Relaxed structures from a DFT study of these cases:
- an O vacancy near the interface of amorphous HfO2 on amorphous InGa3Zn2O8
- an O vacancy with added H near the interface of amorphous HfO2 on amorphous InGa3Zn2O8

They can include metastable forms and reference structures, such as a clean host or a free molecule. Learned potentials proposed many of the starting structures, and made any amorphous part.

A periodic cell (Ga30Hf40In10O159Zn20, charge +2), relaxed in r2SCAN:
259
Lattice="11 0 0 0 11 0 0 0 25.96" pbc="T T T"
Ga 0.887 4.891 0.214
O 0.617 1.413 0.476
Ga 1.857 9.35 0.571
O 4.43 10.94 0.657
O 4.575 5.711 0.754
O 0.623 8.01 0.811
O 3.501 8.442 0.921
Zn 4.861 1.849 0.962
In 9.686 2.432 1.045
O 10.296 5.833 0.991
O 7.702 9.955 1.337
O 1.875 5.588 1.679
O 7.253 5.841 1.722
Zn 7.301 0.831 1.766
Zn 7.158 7.948 1.784
In 9.796 9.853 1.858
O 1.028 10.364 1.925
O 3.222 1.965 2.092
Zn 5.772 4.557 2.075
Ga 4.58 9.766 2.115
Ga 1.43 1.327 2.179
O 6.256 2.605 2.161
Ga 0.512 6.81 2.313
O 9.13 7.811 2.329
Zn 2.731 3.844 2.357
In 3.501 6.809 2.444
O 9.348 0.886 2.497
O 8.923 3.667 2.546
O 0.855 3.16 2.579
Ga 8.96 5.534 2.559
O 5.34 8.088 2.817
O 5.814 0.054 3.05
O 4.184 4.785 3.316
O 1.694 7.879 3.251
O 3.358 10.175 3.442
O 10.633 5.783 3.598
Zn 4.103 1.025 3.668
Zn 7.581 2.857 3.658
Ga 1.496 9.716 3.708
O 1.166 0.758 4.047
O 10.314 9.673 4.036
Ga 0.381 4.155 4.081
O 8.196 6.05 4.284
In 10.075 0.822 4.537
In 9.104 7.939 4.488
Ga 6.752 10.638 4.556
O 3.678 6.945 4.678
Ga 5.546 7.844 4.682
O 7.156 8.875 4.736
O 8.016 0.972 5.011
O 10.325 2.969 5.053
O 6.643 3.58 5.126
O 1.838 4.707 5.15
Ga 3.668 5.07 5.105
O 3.667 2.05 5.175
Ga 7.301 5.196 5.607
O 1.691 9.468 5.592
O 5.907 6.376 5.727
Ga 2.808 8.072 5.851
In 1.951 1.188 5.973
O 5.847 0.225 6.053
Zn 5.1 2.826 6.146
O 4.586 8.709 6.292
O 9.828 7.83 6.434
O 10.794 0.325 6.598
Zn 0.033 9.313 6.627
Ga 7.436 1.085 6.845
O 4.094 4.472 6.832
Ga 10.45 3.252 6.862
Zn 1.631 5.21 7.1
O 1.176 2.66 7.248
Ga 4.713 10.337 7.189
O 10.727 4.997 7.318
O 8.083 5.213 7.305
O 2.079 7.184 7.265
O 3.045 0.12 7.442
Zn 5.621 7.261 7.388
Ga 9.533 6.402 7.539
O 6.291 2.322 7.615
O 9.074 2.259 7.635
O 8.252 10.698 7.851
Ga 9.884 0.519 8.269
O 7.144 7.709 8.43
In 7.664 3.61 8.691
O 0.316 9.789 8.675
O 5.703 10.445 8.735
Ga 4.242 4.595 8.755
O 4.497 6.595 8.82
Ga 2.113 10.366 8.862
Zn 1.849 2.477 8.981
Ga 2.75 7.256 9.007
Ga 7.363 9.433 8.996
O 2.368 5.251 9.125
O 9.996 6.973 9.249
Zn 5.428 1.472 9.286
O 3.813 2.798 9.292
O 3.395 9.123 9.294
O 5.993 4.622 9.613
Ga 10.681 8.59 10.029
O 1.917 0.741 10.052
O 9.838 0.948 10.086
O 7.124 2.04 10.11
In 6.211 6.689 10.195
O 1.458 7.622 10.297
O 8.856 9.31 10.295
O 0.734 3.236 10.375
O 8.763 4.219 10.488
Ga 4.603 9.845 10.615
Ga 1.508 4.853 10.745
Ga 9.367 5.957 10.663
O 6.188 8.861 10.729
O 4.757 0.633 10.962
Ga 8.251 0.963 11.096
Zn 0.417 0.283 11.183
In 3.295 2.02 11.342
O 7.975 6.856 11.374
Zn 6.981 3.494 11.532
O 10.961 5.615 11.563
O 2.978 4.133 11.7
In 10.175 3.051 11.773
O 4.822 6.703 11.798
Ga 7.79 8.826 11.817
O 0.351 9.383 11.757
Ga 1.948 8.306 11.988
O 3.576 9.259 12.172
O 7.529 10.736 12.234
O 8.26 2.269 12.519
Ga 4.248 5.15 12.504
O 10.785 1.215 12.679
O 5.732 4.07 12.794
O 2.101 6.694 12.913
O 2.577 1.107 13.033
Zn 5.407 7.956 13.129
O 0.516 3.781 13.345
O 7.246 8.309 13.496
Hf 0.211 5.876 13.643
O 10.233 7.681 13.668
Zn 10.512 9.602 13.738
Zn 3.139 10.375 13.765
Hf 7.221 0.701 14.08
Hf 1.058 1.962 14.105
O 4.073 5.337 14.392
O 1.906 8.802 14.383
O 5.464 1.945 14.46
O 9.44 5.292 14.52
Zn 8.497 7.163 14.455
O 8.793 10.547 14.68
Hf 3.028 7.109 14.807
Hf 5.472 3.939 14.908
O 4.781 8.111 14.939
O 0.412 10.946 15.075
O 1.37 5.901 15.305
O 5.978 10.637 15.315
O 8.071 2.021 15.386
O 10.571 2.355 15.444
O 2.47 2.401 15.538
O 7.042 4.808 15.686
O 3.175 10.689 15.694
Hf 9.093 3.806 15.792
Hf 9.653 0.719 16.066
Hf 4.527 1.127 16.12
O 7.844 7.611 16.281
Hf 1.419 9.598 16.307
Hf 6.151 8.883 16.436
O 4.763 3.304 16.67
O 10.88 7.939 16.711
O 2.611 7.671 16.75
O 0.138 4.205 16.984
Hf 1.942 3.084 17.311
Hf 0.925 6.269 17.258
O 5.413 7.181 17.468
O 10.369 10.348 17.471
O 5.9 1.13 17.616
O 8.682 4.481 17.574
Hf 7.02 5.818 17.595
O 7.625 9.813 17.707
Hf 9.181 8.472 17.774
O 9.357 1.823 17.855
O 3.384 1.747 18.016
O 2.352 4.92 18.122
O 5.074 9.623 18.068
O 2.213 10.007 18.051
O 0.827 1.927 18.528
Hf 3.726 8.078 18.509
Hf 5.277 2.804 18.726
Hf 10.165 3.642 18.842
O 6.089 4.646 18.834
O 8.271 6.908 18.76
O 10.827 5.755 18.946
O 1.693 7.496 19.085
Hf 10.121 0.485 19.201
Hf 6.47 10.935 19.219
Hf 2.757 0.413 19.452
O 10.187 8.431 19.553
O 6.952 2.07 19.761
O 3.904 6.489 19.8
O 4.693 0.918 20.053
Hf 1.811 5.634 20.063
O 8.437 10.752 20.072
O 8.877 4.492 20.154
O 3.334 9.432 20.179
O 0.796 10.844 20.22
O 4.337 3.483 20.438
O 0.765 3.906 20.358
O 9.858 2.096 20.486
Hf 9.501 6.449 20.459
Hf 0.958 8.803 20.582
O 6.208 9.752 20.972
O 2.406 1.672 21.14
Hf 7.716 3.197 21.241
Hf 4.725 5.335 21.302
O 0.439 6.793 21.338
O 8.132 7.677 21.338
Hf 0.57 2.281 21.572
O 6.688 4.908 21.791
Hf 8.161 9.62 21.812
O 2.678 5.573 21.863
Hf 4.436 9.053 21.921
Hf 4.281 2.021 22.004
O 10.34 9.467 21.959
O 5.348 7.18 22.104
O 2.317 8.454 22.197
O 9.158 5.631 22.418
O 6.289 2.149 22.485
O 4.246 10.978 22.544
O 4.296 3.972 22.936
Hf 7.294 6.651 22.932
O 8.746 2.811 22.962
O 0.522 3.469 23.173
Hf 1.665 6.802 23.16
O 0.474 0.938 23.276
O 7.295 8.672 23.505
O 8.715 10.761 23.495
Hf 10.691 10.161 23.777
Hf 9.682 4.393 23.909
O 0.353 8.223 24.025
O 3.21 1.748 24.066
O 4.319 8.934 24.06
Hf 7.161 2.171 24.387
O 0.342 5.807 24.544
O 5.856 5.91 24.469
O 3.156 6.351 24.451
O 6.116 0.302 24.64
Hf 3.964 10.884 24.581
Hf 1.307 2.189 24.717
O 8.566 6.462 24.693
Hf 4.188 4.458 24.835
O 1.958 10.353 25.011
O 8.096 3.866 25.127
Hf 7.529 9.956 25.164
O 5.485 2.985 25.402
Hf 4.707 7.443 25.363
Hf 10.205 7.369 25.448
O 9.627 9.414 25.543
O 10.717 3.521 25.562
O 2.374 3.826 25.581
Zn 7.259 5.451 25.822
O 8.228 1.219 25.886
O 6.389 8.329 25.943

A periodic cell (Ga30HHf40In10O159Zn20, charge +3), relaxed in r2SCAN:
260
Lattice="11 0 0 0 11 0 0 0 25.96" pbc="T T T"
Ga 0.875 4.873 0.242
O 0.605 1.406 0.466
Ga 1.856 9.336 0.565
O 4.416 10.937 0.652
O 4.581 5.699 0.752
O 0.624 8 0.821
O 3.5 8.434 0.915
Zn 4.87 1.841 0.969
In 9.663 2.42 1.017
O 10.302 5.814 1.006
O 7.698 9.95 1.336
O 1.89 5.596 1.68
O 7.264 5.834 1.721
Zn 7.297 0.824 1.753
Zn 7.174 7.938 1.769
In 9.8 9.855 1.845
O 1.037 10.367 1.905
O 3.232 1.962 2.086
O 6.281 2.599 2.148
Zn 5.801 4.548 2.092
Ga 4.587 9.762 2.101
Ga 1.434 1.339 2.157
Zn 2.76 3.846 2.34
Ga 0.536 6.816 2.324
O 9.147 7.811 2.3
In 3.517 6.807 2.44
O 9.349 0.884 2.476
O 8.953 3.665 2.527
Ga 8.985 5.529 2.547
O 0.884 3.179 2.554
O 5.357 8.093 2.787
O 5.811 0.057 3.029
O 4.21 4.78 3.305
O 1.713 7.883 3.266
O 3.368 10.156 3.435
Zn 7.628 2.842 3.635
O 10.663 5.791 3.606
Zn 4.09 1.006 3.658
Ga 1.494 9.727 3.681
O 1.172 0.772 4.018
O 10.328 9.677 4.014
Ga 0.419 4.163 4.062
O 8.234 6.058 4.255
In 10.093 0.838 4.508
In 9.127 7.945 4.471
Ga 6.785 10.662 4.515
Ga 5.573 7.879 4.642
O 3.71 6.952 4.661
O 7.187 8.905 4.71
O 8.039 1.007 4.96
O 10.358 2.99 5.035
O 6.709 3.573 5.105
O 1.883 4.709 5.149
Ga 3.719 5.079 5.092
O 3.668 1.995 5.189
Ga 7.331 5.205 5.57
O 1.703 9.511 5.564
O 5.97 6.422 5.669
Ga 2.837 8.119 5.785
O 5.876 0.29 5.999
In 1.933 1.158 5.964
Zn 5.149 2.787 6.073
O 4.62 8.745 6.245
O 9.83 7.857 6.435
O 10.771 0.314 6.57
Zn 0.054 9.319 6.604
O 4.305 4.468 6.738
Ga 7.465 1.172 6.785
Ga 10.48 3.305 6.84
Zn 1.62 5.271 7.03
Ga 4.719 10.403 7.082
O 1.147 2.601 7.243
O 2.09 7.266 7.223
O 10.728 5.048 7.322
O 8.078 5.285 7.283
Zn 5.771 7.296 7.326
O 3.034 0.07 7.427
O 9.078 2.317 7.577
O 6.316 2.357 7.603
Ga 9.533 6.452 7.563
O 8.223 10.775 7.819
Ga 9.865 0.616 8.21
O 7.237 7.772 8.433
Ga 4.349 4.539 8.647
O 0.354 9.766 8.644
In 7.677 3.67 8.652
O 4.625 6.647 8.735
O 5.607 10.45 8.691
O 2.513 5.068 8.814
Zn 1.959 2.613 8.928
Ga 2.897 7.21 8.873
Ga 7.302 9.532 8.932
Ga 2.111 10.404 8.871
Zn 5.51 1.473 9.305
O 3.922 2.748 9.256
O 10.079 7.078 9.286
O 3.211 9.079 9.53
O 6.01 4.666 9.62
O 1.963 0.81 10.029
O 9.931 0.972 10.024
Ga 10.473 8.777 9.952
O 7.196 2.085 10.101
In 6.244 6.738 10.187
O 0.821 3.445 10.265
O 8.746 4.422 10.335
O 8.78 9.483 10.264
O 1.894 6.945 10.389
Ga 1.664 5.056 10.578
Ga 4.581 9.893 10.612
Ga 9.361 6.098 10.708
O 6.169 8.941 10.661
O 4.805 0.646 11.007
Zn 0.481 0.301 11.141
Ga 8.411 1.16 11.147
In 3.343 2.058 11.322
O 7.985 7.05 11.419
Zn 7.082 3.615 11.486
O 0.562 9.206 11.523
O 3.058 4.196 11.585
O 10.88 5.576 11.634
In 10.35 3.261 11.682
O 4.868 6.711 11.817
Ga 2.201 8.118 11.769
Ga 7.704 9.012 11.765
O 3.651 9.22 12.241
O 7.66 10.929 12.277
O 8.525 2.59 12.376
Ga 4.327 5.123 12.486
O 10.878 1.291 12.58
O 5.772 4.005 12.788
O 2.63 1.101 13.03
O 2.078 6.708 13.004
Zn 5.295 8.032 13.146
O 0.683 3.816 13.389
O 7.034 8.73 13.451
Zn 0.136 9.265 13.619
Hf 0.26 5.84 13.653
O 10.152 7.608 13.734
Zn 3.11 10.363 13.806
Hf 1.077 1.974 14.062
Hf 7.048 0.416 14.208
O 4.084 5.269 14.38
H 8.65 5.511 14.434
O 5.432 1.839 14.497
O 9.47 5.003 14.509
O 1.902 8.756 14.455
Zn 8.532 8.199 14.577
Hf 5.476 3.843 14.889
Hf 3.031 7.023 14.87
O 4.763 8.011 15
O 8.53 10.24 15.005
O 0.311 10.756 14.978
O 8.043 1.799 15.311
O 10.559 2.231 15.376
O 1.355 5.845 15.361
O 5.732 10.521 15.412
O 2.453 2.352 15.57
O 7.094 4.653 15.666
O 3.037 10.682 15.741
Hf 9.035 3.53 15.938
Hf 9.656 0.549 15.998
Hf 4.407 1.112 16.171
O 7.784 7.607 16.285
Hf 1.372 9.542 16.389
Hf 6.057 8.822 16.562
O 4.745 3.274 16.668
O 10.807 7.885 16.735
O 2.556 7.654 16.794
O 0.066 4.134 16.989
Hf 1.875 3.059 17.324
Hf 0.873 6.238 17.297
O 5.359 7.112 17.516
O 10.37 10.304 17.481
O 5.815 1.079 17.64
O 8.629 4.407 17.632
Hf 7.003 5.751 17.58
O 9.338 1.816 17.717
Hf 9.124 8.436 17.836
O 7.548 9.747 17.807
O 3.321 1.741 18.056
O 2.293 4.883 18.14
O 2.15 9.99 18.114
O 5 9.566 18.165
O 0.763 1.909 18.553
Hf 3.664 8.024 18.577
Hf 5.23 2.777 18.743
O 6.07 4.601 18.812
O 8.236 6.846 18.752
Hf 10.142 3.644 18.895
O 10.784 5.713 18.97
O 1.64 7.462 19.114
Hf 10.094 0.507 19.167
Hf 6.435 10.922 19.27
Hf 2.717 0.396 19.503
O 10.145 8.39 19.581
O 6.918 2.044 19.754
O 3.848 6.438 19.84
O 4.648 0.905 20.084
Hf 1.774 5.604 20.108
O 8.433 10.754 20.081
O 8.842 4.487 20.196
O 3.267 9.408 20.222
O 0.721 10.844 20.241
O 0.731 3.877 20.388
O 9.802 2.098 20.455
O 4.322 3.476 20.464
Hf 9.465 6.437 20.498
Hf 0.92 8.79 20.624
O 6.187 9.757 21.009
O 2.361 1.664 21.161
Hf 7.664 3.184 21.248
O 8.082 7.665 21.327
Hf 4.685 5.317 21.368
O 0.409 6.769 21.36
Hf 0.512 2.238 21.588
O 6.659 4.898 21.807
Hf 8.154 9.609 21.822
O 2.633 5.538 21.904
Hf 4.242 2.014 22.032
Hf 4.405 9.043 21.95
O 10.327 9.425 21.983
O 5.316 7.175 22.12
O 2.279 8.436 22.228
O 9.134 5.647 22.443
O 6.255 2.135 22.487
O 4.209 10.97 22.553
O 8.72 2.811 22.949
O 4.272 3.96 22.967
Hf 7.274 6.648 22.952
O 0.49 3.451 23.169
Hf 1.639 6.781 23.197
O 0.451 0.921 23.284
O 7.297 8.66 23.512
O 8.711 10.749 23.495
Hf 10.685 10.138 23.801
Hf 9.664 4.385 23.918
O 3.191 1.742 24.07
O 0.33 8.2 24.052
O 4.303 8.929 24.069
Hf 7.139 2.156 24.386
O 5.847 5.899 24.469
O 3.145 6.343 24.468
O 6.099 0.291 24.632
O 0.32 5.79 24.565
Hf 3.942 10.878 24.591
Hf 1.289 2.189 24.715
O 8.55 6.447 24.715
Hf 4.174 4.452 24.872
O 1.937 10.333 24.999
O 8.091 3.839 25.14
Hf 7.521 9.956 25.168
O 5.476 2.972 25.403
Hf 4.705 7.436 25.367
Hf 10.184 7.353 25.48
O 10.707 3.513 25.558
O 2.362 3.812 25.6
O 9.621 9.409 25.553
Zn 7.244 5.424 25.827
O 8.216 1.193 25.867
O 6.382 8.327 25.939

A periodic cell (Ga30HHf40In10O159Zn20, charge +3), relaxed in r2SCAN:
260
Lattice="11 0 0 0 11 0 0 0 25.96" pbc="T T T"
Ga 0.951 4.886 0.235
O 0.655 1.404 0.468
Ga 1.905 9.348 0.574
O 4.479 10.942 0.649
O 4.626 5.714 0.757
O 0.713 7.971 0.793
O 3.557 8.447 0.917
Zn 4.893 1.851 0.978
In 9.703 2.446 1.032
O 10.345 5.829 0.993
O 7.742 9.949 1.35
O 1.92 5.583 1.709
O 7.31 5.851 1.719
Zn 7.336 0.829 1.78
Zn 7.205 7.948 1.787
In 9.833 9.868 1.873
O 1.05 10.355 1.921
O 3.253 1.966 2.101
Zn 5.815 4.571 2.075
Ga 4.625 9.772 2.114
Ga 1.453 1.34 2.175
O 6.294 2.617 2.162
Ga 0.542 6.812 2.327
O 9.195 7.819 2.336
Zn 2.776 3.842 2.418
In 3.534 6.82 2.441
O 9.384 0.9 2.488
O 0.887 3.169 2.58
O 8.954 3.66 2.567
Ga 8.998 5.524 2.582
O 5.383 8.093 2.816
O 5.841 0.064 3.058
O 4.239 4.805 3.334
O 1.707 7.896 3.268
O 3.392 10.169 3.436
O 10.658 5.781 3.61
Zn 4.111 1.018 3.682
Zn 7.593 2.857 3.674
Ga 1.528 9.743 3.708
O 1.197 0.772 4.041
Ga 0.411 4.156 4.09
O 10.314 9.704 4.071
O 8.212 6.058 4.301
In 10.095 0.861 4.527
In 9.105 7.96 4.483
Ga 6.76 10.655 4.58
O 3.693 6.978 4.67
Ga 5.555 7.863 4.687
O 7.161 8.89 4.764
O 8.017 1.018 4.985
O 10.381 2.971 5.087
O 1.889 4.703 5.133
Ga 3.715 5.11 5.117
O 3.681 2.054 5.183
O 6.673 3.578 5.163
Ga 7.305 5.21 5.623
O 1.702 9.517 5.595
O 5.893 6.376 5.726
Ga 2.797 8.1 5.829
In 1.952 1.238 5.996
O 5.866 0.233 6.09
Zn 5.095 2.851 6.154
O 4.577 8.729 6.302
O 9.802 7.877 6.439
O 10.81 0.399 6.591
Zn 0.003 9.379 6.556
Ga 7.45 1.174 6.816
Ga 10.484 3.248 6.906
O 4.103 4.494 6.859
Zn 1.646 5.19 7.069
O 2.054 7.199 7.223
Ga 4.71 10.349 7.217
O 1.218 2.694 7.322
O 10.73 5.021 7.265
O 8.054 5.254 7.34
Zn 5.537 7.241 7.386
O 3.051 0.158 7.474
Ga 9.546 6.406 7.493
O 6.267 2.343 7.64
O 9.059 2.298 7.659
O 8.279 10.74 7.756
Ga 9.894 0.549 8.281
O 6.993 7.763 8.487
In 7.618 3.643 8.723
O 0.226 9.867 8.65
Ga 4.188 4.607 8.785
O 4.422 6.599 8.841
Ga 7.386 9.493 8.832
O 5.707 10.43 8.787
Ga 2.059 10.402 8.862
Ga 2.67 7.286 8.974
Zn 1.842 2.441 9.107
O 2.293 5.288 9.078
O 9.872 7.017 9.216
Zn 5.364 1.462 9.286
O 3.343 9.143 9.283
O 3.797 2.836 9.398
O 5.941 4.634 9.685
Ga 10.558 8.645 9.957
O 1.891 0.727 10.097
O 9.77 0.965 10.12
O 7.05 2.054 10.124
O 0.46 3.313 10.195
In 6.091 6.725 10.22
O 1.338 7.717 10.219
O 8.709 9.352 10.22
O 8.63 4.253 10.555
Ga 1.324 4.859 10.609
Ga 9.232 5.993 10.617
Ga 4.466 9.87 10.667
O 4.735 0.639 11.008
O 5.915 8.784 11.037
Ga 8.174 0.987 11.091
Zn 0.405 0.377 11.229
O 7.882 6.916 11.369
O 10.867 5.739 11.467
In 3.557 2.224 11.575
Zn 6.714 3.44 11.566
In 10.055 3.064 11.745
O 2.702 4.216 11.672
O 0.162 9.428 11.724
Ga 7.679 8.844 11.772
O 4.804 6.554 11.885
Ga 1.762 8.352 11.928
O 3.33 9.332 12.171
O 7.539 10.726 12.228
Ga 4.023 5.099 12.538
O 8.082 2.294 12.589
O 10.746 1.303 12.724
O 5.112 3.55 12.685
O 1.944 6.788 12.913
Zn 5.398 7.973 13.033
O 2.511 1.292 13.095
O 0.398 3.876 13.25
Hf 0.067 5.915 13.489
O 7.235 8.36 13.522
Zn 10.203 9.592 13.54
O 10.147 7.686 13.647
Zn 2.911 10.491 13.71
Hf 7.211 0.639 14.076
Hf 0.991 2.135 14.167
O 9.19 5.26 14.189
Zn 8.4 7.096 14.348
O 3.897 5.37 14.388
O 1.698 8.862 14.444
O 8.934 10.621 14.603
Hf 2.967 7.247 14.748
O 5.316 1.764 14.804
O 4.751 8.08 14.856
Hf 4.881 3.715 15.136
H 1.687 4.803 15.202
O 1.324 5.728 15.237
O 0.544 0.357 15.323
O 10.317 2.63 15.327
O 6.143 10.417 15.265
O 2.415 3.094 15.397
Hf 8.625 3.81 15.449
O 7.936 1.867 15.467
O 6.646 4.558 15.647
O 3.075 10.667 15.626
Hf 9.688 0.866 16.068
O 7.908 7.446 16.256
Hf 6.222 8.663 16.349
Hf 1.282 9.684 16.327
Hf 4.72 0.497 16.352
O 2.614 7.568 16.707
O 10.909 7.884 16.714
O 4.451 3.564 17.044
O 0.485 4.139 17.148
O 8.807 4.518 17.243
Hf 0.975 6.229 17.324
Hf 2.284 3.156 17.406
O 10.321 10.321 17.421
O 5.472 7.135 17.514
Hf 7.053 5.718 17.599
O 4.91 9.696 17.602
O 6.134 1.15 17.692
Hf 9.196 8.396 17.787
O 7.549 9.62 17.79
O 3.521 1.48 17.873
O 9.485 1.82 17.895
O 2.199 9.908 18.05
O 2.504 5.045 18.209
Hf 3.715 8.086 18.467
O 1.064 1.819 18.553
Hf 10.301 3.599 18.733
Hf 5.368 2.735 18.804
O 8.284 6.818 18.761
O 6.294 4.517 18.889
O 10.866 5.769 18.938
O 1.738 7.49 19.101
Hf 10.277 0.461 19.202
Hf 6.664 10.981 19.311
Hf 2.801 0.378 19.433
O 10.198 8.389 19.55
O 7.086 2.012 19.867
O 3.983 6.548 19.856
O 4.787 0.934 20.037
O 8.94 4.423 20.005
Hf 1.877 5.642 20.106
O 3.553 9.441 20.086
O 8.584 10.727 20.074
O 0.891 10.767 20.247
O 0.854 3.89 20.294
O 4.372 3.489 20.433
Hf 9.525 6.365 20.443
O 9.993 2.056 20.481
Hf 0.939 8.75 20.608
O 6.323 9.748 20.972
O 2.49 1.639 21.127
Hf 7.83 3.234 21.271
Hf 4.771 5.347 21.327
O 0.463 6.754 21.363
O 8.225 7.637 21.361
Hf 0.671 2.293 21.568
O 6.735 4.909 21.774
Hf 8.266 9.584 21.842
O 2.734 5.555 21.897
Hf 4.514 9.035 21.896
Hf 4.348 2.012 22.023
O 10.411 9.435 21.986
O 5.428 7.175 22.138
O 2.397 8.427 22.12
O 9.175 5.488 22.348
O 6.349 2.168 22.497
O 4.319 10.957 22.527
O 4.357 3.966 22.947
Hf 7.356 6.624 22.936
O 8.808 2.786 22.993
O 0.588 3.473 23.171
Hf 1.738 6.803 23.182
O 0.544 0.938 23.267
O 7.397 8.648 23.517
O 8.799 10.746 23.506
Hf 10.777 10.166 23.806
Hf 9.743 4.38 23.933
O 3.271 1.731 24.049
O 0.44 8.225 24.035
O 4.365 8.917 24.049
Hf 7.205 2.155 24.397
O 0.412 5.801 24.545
O 5.934 5.895 24.483
O 3.227 6.348 24.455
O 6.171 0.28 24.621
O 8.673 6.389 24.645
Hf 4.024 10.865 24.572
Hf 1.368 2.187 24.721
Hf 4.25 4.451 24.85
O 2.002 10.349 25.007
O 8.175 3.823 25.18
Hf 7.598 9.958 25.175
O 5.536 2.97 25.408
Hf 4.776 7.44 25.368
Hf 10.276 7.361 25.452
O 10.787 3.517 25.571
O 2.435 3.821 25.582
O 9.698 9.401 25.56
Zn 7.34 5.43 25.826
O 8.268 1.18 25.888
O 6.462 8.321 25.932
